Computed values

* Nb3HTe2 in Imm2: r2SCAN+rVV10 density 7.64 g/cm³, energy above competing phases 106 meV/atom, cohesive energy 4.94 eV/atom, states at Fermi level 0.48 per eV per atom
* thallium bismuth ditelluride (TlBiTe2) in R-3m: r2SCAN+rVV10 density 8.00 g/cm³, energy above competing phases -34 meV/atom, cohesive energy 2.82 eV/atom [experimental value: density = 8.06 g/cm³ (rhombohedral, experimental density)]
* CaMo2Al20 in Fd-3m: r2SCAN meta-GGA density 3.35 g/cm³, energy above competing phases 21 meV/atom, cohesive energy 3.87 eV/atom, states at Fermi level 0.39 per eV per atom
* RbMoO3F in P21/m: r2SCAN meta-GGA density 4.00 g/cm³, energy above competing phases 18 meV/atom, cohesive energy 5.04 eV/atom
* Sc(SO4)Cl in P4/nmm: r2SCAN+rVV10 density 2.77 g/cm³, energy above competing phases 2 meV/atom, cohesive energy 5.18 eV/atom
* BaMgBi2 in I4/mmm: r2SCAN meta-GGA density 6.93 g/cm³, energy above competing phases 9 meV/atom, cohesive energy 2.88 eV/atom, states at Fermi level 0.17 per eV per atom
* TlICl in R-3m: r2SCAN+rVV10 density 4.70 g/cm³, cohesive energy 2.42 eV/atom
* TiBeSi in P4/nmm: r2SCAN meta-GGA density 3.74 g/cm³, energy above competing phases 76 meV/atom, cohesive energy 4.90 eV/atom, states at Fermi level 0.27 per eV per atom